Relaxed structures from a DFT study of the reaction AlCH3(g) + NH2* → NH(AlH(CH3))* (insertion in a surface bond) at a surface In atom on otherwise H-covered InN(0001)

They can include metastable forms and reference structures, such as a clean host or a free molecule. Learned potentials proposed many of the starting structures, and made any amorphous part.

A slab (AlB3CF9H22In48N49, net moment 1 μB), relaxed in r2SCAN+rVV10 with the first 45 atoms held:
133
Lattice="12.2549 0 0 -6.1275 10.6131 0 0 0 30" pbc="T T F"
F 3.507 1.156 6
F 9.5 2.459 6
F -0.753 3.46 6
F -2.62 4.693 6
F 3.373 5.997 6
F 5.375 6.998 6
F 3.507 8.231 6
F -2.754 9.535 6
F -0.753 10.536 6
B 4.085 0 6.457
B -2.042 3.538 6.457
B 4.085 7.075 6.457
H 10.213 0 6.987
H 1.021 1.769 6.987
H 7.149 1.769 6.987
H 4.085 3.538 6.987
H 1.021 5.307 6.987
H 7.149 5.307 6.987
H -2.043 7.075 6.987
H -5.106 8.844 6.987
H 1.021 8.844 6.987
N 4.085 0 7.997
N 10.213 0 7.997
N 1.021 1.769 7.997
N 7.149 1.769 7.997
N -2.042 3.538 7.997
N 4.085 3.538 7.997
N 1.021 5.307 7.997
N 7.149 5.307 7.997
N -2.043 7.075 7.997
N 4.085 7.075 7.997
N -5.106 8.844 7.997
N 1.021 8.844 7.997
In 2.042 0 8.685
In 8.17 0 8.685
In -1.021 1.769 8.685
In 5.106 1.769 8.685
In 2.042 3.538 8.685
In 8.17 3.538 8.685
In -1.021 5.307 8.685
In 5.106 5.307 8.685
In -4.085 7.075 8.685
In 2.042 7.075 8.685
In -1.021 8.844 8.685
In 5.106 8.844 8.685
N 8.167 0.001 10.83
N 5.116 1.781 10.842
N 2.045 3.541 10.833
N -4.082 7.074 10.832
N -1.011 8.836 10.842
N 2.035 0 10.855
N -1.022 1.77 10.856
N 8.168 3.534 10.852
N -1.021 5.31 10.852
N 5.107 5.304 10.853
N 2.038 7.078 10.852
N 5.104 8.846 10.856
In 4.099 0.001 11.517
In 10.203 0.002 11.54
In 1.021 1.777 11.543
In 4.086 3.535 11.548
In 1.021 5.309 11.542
In 7.151 5.305 11.538
In -2.04 7.08 11.545
In 7.147 8.836 11.543
In 7.151 1.765 11.554
In -2.045 3.543 11.559
In 4.08 7.071 11.554
In 1.024 8.849 11.554
N 4.111 0 13.686
N 10.191 0.001 13.701
N 1.025 1.787 13.712
N 7.15 1.753 13.71
N 4.081 3.528 13.708
N 1.022 5.306 13.701
N 7.155 5.305 13.695
N -2.044 7.084 13.701
N 7.15 8.822 13.712
N 1.025 8.86 13.709
N 10.207 3.545 13.766
N 4.074 7.066 13.759
In -4.064 10.611 14.304
In 11.235 1.742 14.368
In 5.115 1.771 14.413
In 8.127 3.528 14.4
In 2.051 3.56 14.418
In -1.005 5.345 14.397
In 5.128 5.273 14.387
In -4.072 7.051 14.414
In 1.997 7.084 14.399
In -1.012 8.84 14.408
In 5.102 8.869 14.362
In 8.163 0 14.463
N -4.074 10.608 16.468
N 8.183 0.003 16.603
N 11.233 1.738 16.585
N 5.127 1.778 16.579
N 8.129 3.537 16.587
N 2.034 3.565 16.589
N 5.142 5.278 16.578
N -1.006 5.354 16.588
N -4.072 7.053 16.575
N 1.993 7.078 16.589
N -1.005 8.828 16.561
N 5.097 8.873 16.577
In -2.051 3.558 16.906
In 4.067 7.052 16.907
In 1.047 1.764 17.112
In -5.09 8.835 17.093
In -2.024 10.609 17.13
In 7.151 1.751 17.41
In 4.085 3.525 17.398
In 1.019 5.308 17.43
In 7.159 5.313 17.421
In -2.042 7.102 17.389
In 1.014 8.869 17.4
In 4.049 10.612 17.424
H 1.199 1.293 19.026
H -4.957 9.249 19.015
H -2.106 7.222 19.136
H 0.949 8.858 19.144
H 7.117 1.752 19.155
H 0.969 5.281 19.169
H 7.175 5.369 19.161
H 4.266 10.607 19.156
N -2.447 10.513 19.352
H -2.005 9.649 19.67
H 4.223 0.649 19.78
Al -4.284 10.565 19.839
C -4.737 10.58 21.724
H -5.819 10.604 21.873
H 1.812 0.84 22.229
H -4.354 9.69 22.231

A slab (AlB3CF9H22In48N49), relaxed in r2SCAN+rVV10 with the first 45 atoms held:
133
Lattice="12.2549 0 0 -6.1275 10.6131 0 0 0 30" pbc="T T F"
F 3.507 1.156 6
F 9.5 2.459 6
F -0.753 3.46 6
F -2.62 4.693 6
F 3.373 5.997 6
F 5.375 6.998 6
F 3.507 8.231 6
F -2.754 9.535 6
F -0.753 10.536 6
B 4.085 0 6.457
B -2.042 3.538 6.457
B 4.085 7.075 6.457
H 10.213 0 6.987
H 1.021 1.769 6.987
H 7.149 1.769 6.987
H 4.085 3.538 6.987
H 1.021 5.307 6.987
H 7.149 5.307 6.987
H -2.043 7.075 6.987
H -5.106 8.844 6.987
H 1.021 8.844 6.987
N 4.085 0 7.997
N 10.213 0 7.997
N 1.021 1.769 7.997
N 7.149 1.769 7.997
N -2.042 3.538 7.997
N 4.085 3.538 7.997
N 1.021 5.307 7.997
N 7.149 5.307 7.997
N -2.043 7.075 7.997
N 4.085 7.075 7.997
N -5.106 8.844 7.997
N 1.021 8.844 7.997
In 2.042 0 8.685
In 8.17 0 8.685
In -1.021 1.769 8.685
In 5.106 1.769 8.685
In 2.042 3.538 8.685
In 8.17 3.538 8.685
In -1.021 5.307 8.685
In 5.106 5.307 8.685
In -4.085 7.075 8.685
In 2.042 7.075 8.685
In -1.021 8.844 8.685
In 5.106 8.844 8.685
N 8.173 0.001 10.832
N 2.048 3.535 10.837
N -4.088 7.079 10.831
N 5.109 8.851 10.848
N -4.1 10.611 10.842
N 5.108 1.786 10.852
N 11.234 1.765 10.853
N 8.17 3.535 10.851
N -1.024 5.305 10.855
N 5.106 5.299 10.859
N 2.04 7.077 10.851
N -1.015 8.836 10.855
In 4.076 0.007 11.512
In 10.213 -0.001 11.549
In 1.02 1.767 11.544
In 7.151 1.767 11.542
In 1.022 5.305 11.53
In 7.154 5.306 11.535
In -2.05 7.071 11.544
In 4.088 7.081 11.543
In 1.03 8.849 11.548
In 4.081 3.54 11.574
In 10.211 3.531 11.561
In 7.146 8.844 11.55
N 4.067 0.013 13.687
N 1.023 1.766 13.703
N 7.155 1.76 13.705
N 1.024 5.303 13.693
N 7.164 5.311 13.696
N -2.062 7.069 13.716
N 4.091 7.088 13.741
N -5.106 8.842 13.71
N 1.042 8.856 13.72
N 4.085 10.61 13.711
N 4.074 3.541 13.767
N 10.209 3.525 13.771
In -1.024 8.856 14.306
In 8.189 0.017 14.426
In -0.998 1.73 14.406
In 5.123 1.749 14.375
In 2.002 3.535 14.41
In 8.131 3.536 14.403
In -1.003 5.321 14.367
In 5.14 5.317 14.371
In 2.031 7.062 14.379
In 8.148 7.079 14.421
In 5.124 8.87 14.419
In -4.098 10.612 14.408
N -1.025 8.852 16.474
N 8.184 0.023 16.596
N -0.993 1.722 16.6
N 5.125 1.758 16.583
N 1.99 3.545 16.596
N 8.13 3.526 16.599
N -0.993 5.314 16.585
N 5.166 5.313 16.598
N 2.018 7.055 16.591
N 8.151 7.07 16.588
N 5.13 8.878 16.608
N -4.112 10.61 16.565
In 10.211 3.511 16.926
In 4.064 3.546 16.986
In -2.051 7.09 17.104
In 4.092 7.093 17.051
In 1.013 8.865 17.109
In -2.069 10.604 17.136
In 1.032 1.747 17.411
In 7.152 1.758 17.413
In 1.024 5.299 17.436
In 7.188 5.311 17.439
In -5.092 8.847 17.399
In 4.079 10.609 17.436
H -1.747 7.423 19.031
H 0.546 8.761 19.037
H -4.928 8.875 19.145
H 10.175 0.008 19.179
H 1.13 1.731 19.157
H 7.023 1.669 19.16
H 7.221 5.304 19.182
H 0.934 5.415 19.178
N -1.849 10.248 19.363
H 4.752 0.456 19.739
H -2.795 10.277 19.743
Al -0.932 8.655 19.853
C -0.719 8.278 21.743
H -0.216 7.322 21.905
H -0.124 9.049 22.239
H -1.686 8.23 22.252

A slab (AlB3CF9H22In48N49), relaxed in r2SCAN+rVV10 with the first 45 atoms held:
133
Lattice="12.2549 0 0 -6.1275 10.6131 0 0 0 30" pbc="T T F"
F 3.507 1.156 6
F 9.5 2.459 6
F -0.753 3.46 6
F -2.62 4.693 6
F 3.373 5.997 6
F 5.375 6.998 6
F 3.507 8.231 6
F -2.754 9.535 6
F -0.753 10.536 6
B 4.085 0 6.457
B -2.042 3.538 6.457
B 4.085 7.075 6.457
H 10.213 0 6.987
H 1.021 1.769 6.987
H 7.149 1.769 6.987
H 4.085 3.538 6.987
H 1.021 5.307 6.987
H 7.149 5.307 6.987
H -2.043 7.075 6.987
H -5.106 8.844 6.987
H 1.021 8.844 6.987
N 4.085 0 7.997
N 10.213 0 7.997
N 1.021 1.769 7.997
N 7.149 1.769 7.997
N -2.042 3.538 7.997
N 4.085 3.538 7.997
N 1.021 5.307 7.997
N 7.149 5.307 7.997
N -2.043 7.075 7.997
N 4.085 7.075 7.997
N -5.106 8.844 7.997
N 1.021 8.844 7.997
In 2.042 0 8.685
In 8.17 0 8.685
In -1.021 1.769 8.685
In 5.106 1.769 8.685
In 2.042 3.538 8.685
In 8.17 3.538 8.685
In -1.021 5.307 8.685
In 5.106 5.307 8.685
In -4.085 7.075 8.685
In 2.042 7.075 8.685
In -1.021 8.844 8.685
In 5.106 8.844 8.685
N 2.028 -0.001 10.841
N 8.169 0 10.838
N 5.107 1.78 10.848
N 2.041 3.537 10.83
N -4.087 7.08 10.828
N -1.018 8.836 10.847
N 5.113 8.844 10.849
N -1.014 1.771 10.851
N 8.171 3.539 10.853
N -1.021 5.307 10.852
N 5.109 5.304 10.852
N 2.041 7.072 10.853
In 4.076 0.001 11.521
In 10.222 0 11.531
In 7.145 1.773 11.544
In 1.021 5.301 11.545
In 7.153 5.313 11.542
In -2.05 7.072 11.543
In 1.02 8.84 11.545
In 1.028 1.769 11.554
In -2.04 3.536 11.561
In 4.078 3.543 11.551
In 4.088 7.077 11.554
In -5.102 8.844 11.557
N 4.066 0.001 13.69
N 1.039 1.772 13.71
N 7.14 1.771 13.713
N 4.063 3.545 13.712
N 1.022 5.293 13.704
N 7.16 5.32 13.698
N -2.063 7.073 13.696
N -5.095 8.838 13.713
N 1.019 8.842 13.714
N 4.1 10.611 13.687
N -2.036 3.535 13.769
N 4.091 7.075 13.754
In 8.193 0.003 14.354
In -0.988 1.735 14.396
In 5.08 1.771 14.371
In 8.142 3.551 14.378
In -1.006 5.347 14.396
In 5.132 5.278 14.394
In 2.022 7.057 14.375
In -1.045 8.842 14.359
In 5.132 8.868 14.403
In -4.096 10.611 14.425
In 2.031 3.537 14.457
In 8.166 7.077 14.456
N 8.204 0.006 16.513
N -1.042 8.824 16.521
N -0.995 1.722 16.584
N 5.08 1.784 16.557
N 8.149 3.54 16.602
N 2.014 3.55 16.612
N -1.01 5.348 16.584
N 5.153 5.283 16.592
N 2.012 7.064 16.595
N 8.17 7.069 16.592
N 5.121 8.882 16.59
N -4.11 10.605 16.584
In -2.014 3.53 16.898
In 4.098 7.074 16.946
In 7.129 1.745 17.123
In 1.001 8.871 17.091
In -2.061 10.604 17.15
In 10.206 -0.001 17.402
In 1.043 1.763 17.413
In 4.059 3.554 17.351
In 1.011 5.287 17.439
In 7.171 5.336 17.435
In -2.066 7.085 17.38
In -5.089 8.831 17.402
H 6.946 1.253 19.037
H 0.853 9.245 19.02
H 10.021 0.015 19.139
H -1.969 7.249 19.123
H -5.069 8.857 19.146
H 0.998 1.707 19.158
H 7.235 5.263 19.173
H 0.922 5.417 19.172
N -1.647 10.473 19.372
H -2.063 9.584 19.656
H 3.913 0.576 19.823
Al 0.185 10.54 19.874
C 0.646 10.551 21.756
H 1.728 10.584 21.9
H 6.348 0.805 22.267
H 0.272 9.656 22.261

A slab (AlB3CF9H22In48N49, net moment 1 μB), relaxed in r2SCAN+rVV10 with the first 45 atoms held:
133
Lattice="12.2549 0 0 -6.1275 10.6131 0 0 0 30" pbc="T T F"
F 3.507 1.156 6
F 9.5 2.459 6
F -0.753 3.46 6
F -2.62 4.693 6
F 3.373 5.997 6
F 5.375 6.998 6
F 3.507 8.231 6
F -2.754 9.535 6
F -0.753 10.536 6
B 4.085 0 6.457
B -2.042 3.538 6.457
B 4.085 7.075 6.457
H 10.213 0 6.987
H 1.021 1.769 6.987
H 7.149 1.769 6.987
H 4.085 3.538 6.987
H 1.021 5.307 6.987
H 7.149 5.307 6.987
H -2.043 7.075 6.987
H -5.106 8.844 6.987
H 1.021 8.844 6.987
N 4.085 0 7.997
N 10.213 0 7.997
N 1.021 1.769 7.997
N 7.149 1.769 7.997
N -2.042 3.538 7.997
N 4.085 3.538 7.997
N 1.021 5.307 7.997
N 7.149 5.307 7.997
N -2.043 7.075 7.997
N 4.085 7.075 7.997
N -5.106 8.844 7.997
N 1.021 8.844 7.997
In 2.042 0 8.685
In 8.17 0 8.685
In -1.021 1.769 8.685
In 5.106 1.769 8.685
In 2.042 3.538 8.685
In 8.17 3.538 8.685
In -1.021 5.307 8.685
In 5.106 5.307 8.685
In -4.085 7.075 8.685
In 2.042 7.075 8.685
In -1.021 8.844 8.685
In 5.106 8.844 8.685
N 2.029 0 10.842
N 8.17 0.001 10.838
N 5.108 1.78 10.848
N 2.041 3.537 10.83
N -4.087 7.078 10.829
N -1.019 8.836 10.848
N -1.014 1.772 10.851
N 8.171 3.54 10.855
N -1.02 5.308 10.852
N 5.109 5.306 10.853
N 2.042 7.073 10.855
N 5.114 8.844 10.851
In 4.077 0.001 11.52
In 10.222 0.001 11.529
In 7.146 1.774 11.543
In 4.078 3.543 11.545
In 1.021 5.301 11.544
In 7.152 5.313 11.543
In -2.05 7.072 11.543
In 1.019 8.841 11.543
In 1.027 1.769 11.554
In -2.038 3.537 11.56
In 4.089 7.077 11.556
In -5.101 8.844 11.555
N 4.066 0 13.691
N 10.228 -0.001 13.685
N 1.036 1.771 13.71
N 7.141 1.77 13.713
N 4.062 3.542 13.703
N 1.021 5.292 13.705
N 7.156 5.319 13.702
N -2.064 7.07 13.698
N -5.093 8.837 13.711
N 1.017 8.843 13.713
N -2.035 3.536 13.768
N 4.091 7.076 13.762
In 8.194 0.001 14.352
In -0.989 1.737 14.397
In 5.08 1.772 14.363
In 8.144 3.551 14.377
In -1.006 5.346 14.398
In 5.127 5.271 14.39
In 2.017 7.059 14.372
In -1.047 8.839 14.358
In 5.136 8.874 14.397
In -4.097 10.611 14.423
In 2.034 3.535 14.453
In 8.166 7.076 14.456
N 8.207 0.003 16.513
N 5.085 1.783 16.539
N -1.041 8.824 16.521
N -0.994 1.726 16.587
N 2.017 3.55 16.598
N 8.147 3.543 16.601
N -1.006 5.348 16.589
N 5.142 5.282 16.582
N 2.015 7.066 16.594
N 8.167 7.068 16.594
N 5.13 8.887 16.587
N -4.107 10.61 16.581
In -2.017 3.533 16.909
In 4.104 7.079 16.911
In 7.129 1.743 17.114
In 1.002 8.87 17.095
In -2.057 10.608 17.142
In 10.209 0.001 17.401
In 1.048 1.769 17.41
In 4.058 3.542 17.388
In 1.019 5.282 17.434
In 7.16 5.337 17.43
In -2.066 7.085 17.381
In -5.084 8.836 17.403
H 6.932 1.274 19.028
H 0.838 9.261 19.02
H 10.03 0.004 19.138
H -1.972 7.252 19.124
H -5.068 8.863 19.148
H 1.037 1.722 19.155
H 7.186 5.245 19.169
H 0.978 5.407 19.169
N -1.658 10.505 19.368
H -2.092 9.63 19.668
H 3.913 0.629 19.799
Al 0.173 10.562 19.871
C 0.64 10.577 21.75
H 1.723 10.609 21.89
H 6.345 0.833 22.26
H 0.268 9.684 22.259
